bare GaAs (110) substrate, surface As atom (bonded to 3 Ga, and to Zr of the adsorbate; 0.2 Å below the adsorbate-free surface's top heavy atom) beside intact adsorbed Zr(NMe2)4, at a coverage of 0.74/nm² | r2SCAN on r2SCAN+rVV10 geometries | Bader charge of As (ground state): -0.91 e | Bader charge of As (with the core hole, counting its charge): -0.88 e
B3 AlAs, (Te_{As} + C_{As}) complex, q = 0 | r2SCAN | Bader charge of As (mean over 4 atoms 5.2 Å from the defect's centre): -1.98 e | Bader charge of As (one atom 5.9 Å from the defect's centre): -1.99 e | Bader charge of As (one atom 6.1 Å from the defect's centre): -1.99 e | Bader charge of Al (mean over 2 atoms 6.4 Å from the defect's centre): 1.99 e